Calculated properties

- amorphous phase of In-Ga-Zn-O with 2:1:3 cation stoichiometry, O atom (bonded to 1 In, 1 Ga and 2 Zn; 3.70 Å from the defect) at interstitial H (charge -1; as H on metal; nearest metals Zn at 1.7 Å, In at 2.0 Å, Zn at 3.0 Å, In at 3.0 Å and Zn at 3.5 Å): r2SCAN (remark: such values missed their lab check; a learned potential made the glass; usually not the lowest form at this charge) ¹⁷O NMR quadrupolar coupling parameter C_Q -2.61 MHz, asymmetry parameter η of the electric field gradient tensor 0.42
- clean molybdenum (110) surface, reaction MoOCl4 → MoOCl3* + Cl* at a full inhibitor layer of butanethiol (bound by BuSH → C4H9S* + ½ H2; 5.9 per nm²), less one molecule per cell,, lateral cell area: 1.54 nm²: optB88-vdW//r2SCAN+rVV10 (remark: not checked against measurements; an unconfirmed saddle; its electronic state is in doubt; the inhibitors move aside, over an unknown barrier) activation energy Ea referenced to the adsorbed state -0.02 eV
- substitutional Zn on the Rh site 0.8 Å below the Si-terminated (011) surface of MnP-type RhSi, indexed with b < a < c: rev-vdW-DF2 vertical offset of Zn above the highest atoms of the clean substrate -0.56 Å, Zn offset from the lattice site 0.29 Å, nearest Zn–Si separation 2.45 Å, nearest Zn–Rh separation 2.73 Å, Bader charge on Zn 0.27 e, largest atomic displacement in the host lattice 0.26 Å
- the (401)[010] symmetric tilt grain boundary in rutile TiO2: r2SCAN (remark: not checked against measurements) ideal brittle fracture energy of the perfect lattice on the GB planes 2.17 J/m^2
- atomic N adsorbed on N/Ti-terminated TiN(100): rev-vdW-DF2 d_min(N_ads-N_surf) 1.40 Å, minimum bond length from adsorbed-species nitrogen to surface titanium 2.03 Å
- pristine (001) facet of monoclinic-phase HfO2, ordered monolayer of the phosphonic acid C10H6F17O3P (R-PO(OH)2 → RPO3H* + H*, R = 1H,1H,2H,2H-perfluorodecyl, H* on a surface anion): BEEF-vdW on rev-vdW-DF2 geometries (remark: this kind of calculation missed its lab check; at one density or more, includes a rearrangement of the surface; at one density or more, protons moved, so the layer isn't quite the equation's product; at one density or more, the reference surface relaxed to a lower form) grafting density σ with minimum energy per molecule (σ = 1.9, 2.53 or 3.79) 1.90 molecules/nm²
- decomposition of adsorbed Si(CH3)3 to adsorbed Si(CH3)2 and adsorbed CH3 on the Ru(0001) surface: optB88-vdW//rev-vdW-DF2 (remark: the same calculation in rev-vdW-DF2 missed its lab check) activation energy (Ea) relative to the adsorbed reactant state 0.19 eV
- indium zinc oxide (amorphous, 1 In per 1 Zn), O atom (neighbours Zn at 2.10 Å (which has 4 O), In at 2.11 Å (5 O), In at 2.16 Å (6 O), In at 2.25 Å (5 O); 2.43 Å from the defect) at interstitial H (charge 0; as H on metal; nearest metals Zn at 1.8 Å, Zn at 1.8 Å, In at 2.9 Å, In at 3.0 Å and Zn at 3.2 Å): HSE06 on r2SCAN geometries (remark: a learned potential made the glass; the structure isn't a minimum in HSE06; this form is never the stable one in HSE06) local s spin magnetization inside the PAW sphere 0.004 electrons, spin-up minus spin-down p occupancy of the atom's PAW sphere 0.080 electrons
- gas-phase dissociative ionization e⁻ + Ru(tBu-dad) → Ru⁺ + tBu-dad + 2 e⁻, tBu-dad: 1,4-di-tert-butyl-1,4-diazabutadiene: B2GP-PLYP-D3(BJ)//ωB97X-D3(BJ) (remark: not checked against measurements; a ground state's spin is unsure; an atom's spin-orbit lowering may be too small) thermochemical threshold at 0 K 9.66 eV
- amorphous SiO2 with 4.1 OH per nm², reaction O-H* + Ru(tmm)(CO)3 → O-Ru(CO)3(tmm·H)* (Ru(tmm)(CO)3 = tricarbonyl(trimethylenemethane)ruthenium) at a full inhibitor layer of (3-aminopropyl)triethoxysilane (bound by APTES + H* → SiC7H18NO2* + C2H6O; 1.4 per nm²), 1.45 nm² cell, gas at 10 Pa: transition-state theory on r2SCAN+rVV10 (remark: not checked against measurements; an unconfirmed saddle; one patch of a glass that a learned potential made; the product can fall back, so it assumes a further step that takes 1 s; the slab has a lower form; with estimated vibrations) log10(net TOF / s⁻¹) at 150 °C, without competing reactions -18.8, log10(net TOF / s⁻¹) at 250 °C, without competing reactions -17.9, log10(net TOF / s⁻¹) at 350 °C, without competing reactions -17.3
- Cl dopant at the O site of amorphous In-Zn-O with cation ratio In:Zn = 2:1, Fermi level at the conduction-band minimum, relative to ½Cl2 and ½O2: HSE06 (remark: a learned potential made the glass; not checked against measurements; the sites that gave a value needn't be typical; some sites trap no further electrons; some of its traps are shallow in r2SCAN, and may ionise in a larger cell) standard deviation of the defect formation energy across sites (q = -1) 0.75 eV
- the reaction AlH(N(CH3)3)* → AlH* + N(CH3)3* on Al-terminated Al3Ta(110): RPBE//rev-vdW-DF2 (remark: this method puts whole depositions too far uphill) reaction energy relative to isolated adsorbed species, without coadsorbate interactions 0.17 eV
- antipolar orthorhombic (Pbca) HfO2 with Pb on 9.38% of the cation sites and compensating vacancies on 4.69% of the O sites, stress-free, one quasi-random Hf29Pb3O61 cell: PBEsol (remark: not checked against measurements) relative energy with respect to the ferroelectric Pca2_1 phase -6.3 meV per formula unit
- amorphous phase of In-Ga-Zn-O with 2:1:2 cation stoichiometry, In atom (with a share of the trapped electrons; neighbours O at 2.12, 2.17, 2.20 and 2.25 Å; nearest metal In at 2.87 Å; 2.12 Å from the defect) at an O vacancy holding one H (charge -1; as H on metal; the missing O was bonded to 3 In; nearest metals In at 2.1 Å, In at 2.1 Å, In at 2.2 Å, Ga at 3.3 Å and In at 3.3 Å): r2SCAN (remark: not checked against measurements; a learned potential made the glass; metals trap two of the electrons, and in HSE06 such forms are almost never as stable as charge +1; without the cell's charged background, about 0.2 eV higher per unit of positive charge; with the core hole its sign may differ) initial-state In 1s core-level shift (CLS) from the mean In binding energy in the defect-free film 0.30 eV, initial-state In 1s core-level binding energy shift relative to the same atom in the defect-free structure 0.26 eV
- cubic Y2O3 (space group Ia-3), Ta on Y's site, on the 24d site with 6 O neighbours at a mean 2.28 Å: r2SCAN with HSE06 band edges (remark: a further charge may be stable) upper limit of the stable charge-state range 2 e
- ilmenite-structured CaGeO3, under stress-free conditions: PBEsol (remark: not checked against measurements; the ilmenite-type cell's phonons weren't tested) excess energy over the perovskite form 27.2 meV per formula unit
- a-InGaZnO4 (low density, 4.75 g/cc), O atom (neighbours Ga at 1.82 Å (which has 4 O), In at 2.19 Å (5 O), In at 2.22 Å (5 O)), no defects, quench #4: r2SCAN (remark: not checked against measurements; a learned potential made the glass) initial-state O 1s core-level shift (CLS) from the mean O binding energy in the defect-free film -0.42 eV
- gaseous Cu(OH): PBE0-D3(BJ) Cu-O bond distance, center to ligand 1.763 Å, IAO atomic charge at the Cu centre 0.61 e, q_Bader(Cu), central atom 0.56 e
- bare GaN(11-20) surface, neutral O atom on N's site, 1.14 nm² slab cell: r2SCAN+rVV10 (remark: this method missed its lab check; may include the trapping of the dopant's carrier) segregation energy from the fifth atomic layer to the top atomic layer (negative if favourable) -1.41 eV, fifth-to-third atomic layer segregation energy ΔE_seg (negative when energetically favored) -0.35 eV, segregation energy from the fifth atomic layer to the fourth atomic layer (negative if favourable) -0.17 eV
- β-Ga2O3(010), hydroxylated, terminal OH 5.8 nm⁻², bridging OH 5.8 nm⁻², reaction O-H* + AlMe2(OiPr) → O-AlMe(OiPr)* + CH4 (first ligand exchange), 1.37 nm² slab cell: r2SCAN+rVV10 Bader charge on the reacting H atom in the transition state 0.43 e, Bader charge on the reacting Al atom in the transition state 2.50 e, Bader charge on the reacting C atom in the transition state -0.67 e
- P adsorbed on Al-terminated RuAl(100), P coverage 1.4 atoms/nm², lowest-energy site: rev-vdW-DF2 (remark: this method missed its lab check on pure metals) P chemisorption energy (gas ref. PH3 − 3/2 H2, exothermic negative) -1.42 eV
- MgO(111) (hydroxylated, bridging OH: 13.1 nm⁻²), O atom (in C2F3O2; bonded to C; accepting 2 H bonds from O) of the adsorbed product of the step OH* + CF3COOH → O2CCF3* + H2O, θ = 1.09 nm⁻²: HSE06 ΔSCF on r2SCAN+rVV10 geometries (remark: its lab check passed, but had no case like this; the product may have lower forms; less sure, as electrons probably drifted into a level that the hole pulls down) binding energy Eb of the oxygen 1s level with respect to the vacuum level of the surface without adsorbates (calibrated to one measured line) 535.38 eV, oxygen 1s core-electron binding energy shift (ΔCEBE) from the same level in the substrate 3.30 eV
- Mn_W + H adatom pair in a suspended 2H-WS2 monolayer: HSE06 (remark: a hybrid suits the metal reservoir poorly; not checked against measurements) formation energy when neutral (from α-Mn, H2 gas and bcc W) 2.89 eV
- chlorine substituted for ruthenium at the coincidence-site-lattice (CSL) interface of RuAl(110) and Ti(0001), one impurity atom per 1.26 nm², near-coincidence match of 10:18 surface cells, in-plane rotation 5.3°, misfit accommodated by straining the titanium -2.2% and -4.2%: r2SCAN (remark: not checked against measurements; an idealized interface, with no sites tried inside the Ti; a lower structure may exist; a lower, rearranged form isn't counted; the conductor would break within itself first) free-surface segregation energy from a substitutional site in bulk RuAl (negative if bound), solute on the RuAl fracture surface -4.69 eV
- aqueous conversion of [TiO(C7H3NO4)(H2O)3] (pentagonal bipyramidal, singlet, ligand bound by 2 carboxyl O and 1 ring N) to [Ti(C7H3NO4)(OH)2(H2O)] (octahedral, singlet, ligand bound by 2 carboxyl O and 1 ring N), balanced by liquid water; ligand, in any protonation state: dipicolinate: r2SCAN-D4/SMD//B3LYP-D4 with no outer waters (remark: not checked against measurements) ΔG°(25 °C) -9.6 kJ/mol
- nickel monoaluminide (space group Pm-3m), dissolved Li, chemical potentials bounded by the elemental phases or spontaneous vacancy formation, competing compounds not considered: PBEsol on r2SCAN geometries (remark: the same calculation in r2SCAN missed its lab check; this route is in doubt) equilibrium Ea for Ni-vacancy-assisted diffusion from the ground-state site, Ni-rich 5.01 eV, equilibrium activation energy Q for diffusion via Al vacancies in the Ni-rich limit, measured from its lowest-energy site 2.96 eV, equilibrium activation energy Q for diffusion via Ni vacancies in the Al-rich limit, measured from its lowest-energy site 2.65 eV, equilibrium Ea for Al-vacancy-assisted diffusion from the ground-state site, Al-rich 5.08 eV
- a-Ta2O5 (4.7 OH/nm²), reaction Mo(NMe2)4 → Mo(NMe2)3* + NMe2* (with one of the surface's OH2 pulled off it and onto the Mo in the product's settled form; Mo(NMe2)4 = tetrakis(dimethylamido)molybdenum), cell footprint 1.27 nm², gas pressure set to 10 Pa: transition-state theory on r2SCAN+rVV10 (remark: this method missed its lab check on sticking probabilities; an upper limit; crowded by its periodic images; from a constrained structure, not a true saddle; one patch of a glass that a learned potential made; the product can fall back, so it assumes a further step that takes 1 s; the slab has a lower form; with estimated vibrations) log10(net TOF / s⁻¹) at 150 °C, without competing reactions 1.4, log10(net TOF / s⁻¹) at 250 °C, without competing reactions -1.7, log10(net TOF / s⁻¹) at 350 °C, without competing reactions -3.8, log10(net TOF / s⁻¹) at 450 °C, without competing reactions -5.4
- the reaction IrCp(CO)2* → Ir(cyclo[CCHCHCHCH])(CO)2* + H* on Ir(111): optB88-vdW//rev-vdW-DF2 (remark: the same calculation in rev-vdW-DF2 missed its lab check) activation energy (Ea) relative to the adsorbed reactant state 0.80 eV, apparent activation energy relative to the gas-phase reactant -2.65 eV
- wurtzite AlN with Zn on 16.7% of the cation sites and Ti on 16.7% of the cation sites, (0001) film at -1% biaxial strain, one quasi-random Al32Zn8Ti8N48 cell, single domain: r2SCAN+rVV10 frozen-ion piezoelectric constant e33 -0.77 C/m², e33 (internal-strain contribution) 2.11 C/m², clamped-ion elastic stiffness constant c33 441 GPa
- single Bi atom on freestanding pristine monolayer 1H-TaS2, as adsorbed: rev-vdW-DF2 (remark: the same calculation in r2SCAN+rVV10 missed its lab check) magnitude of z relative to the sheet midplane 3.14 Å
- Au3Cd (space group Pm-3m): RPBE (remark: not checked against measurements) EPC constant λ 0.396, transport EPC constant λtr 0.432, logarithmic average phonon frequency ω_log 6.50 meV
- a-Al2O3 (7.2 OH/nm²), reaction InMe3 → InMe2* + Me* (InMe3 = trimethylindium), cell footprint 1.11 nm², gas pressure set to 10 Pa: transition-state theory on r2SCAN+rVV10 (remark: this method missed its lab check on sticking probabilities; includes a surface proton's move; one patch of a glass that a learned potential made; the product can fall back, so it assumes a further step that takes 1 s; the slab has a lower form; with estimated vibrations) log10(net TOF / s⁻¹) at 150 °C, without competing reactions 0.3, log10(net TOF / s⁻¹) at 250 °C, without competing reactions -2.1, log10(net TOF / s⁻¹) at 350 °C, without competing reactions -4.2, log10(net TOF / s⁻¹) at 450 °C, without competing reactions -5.8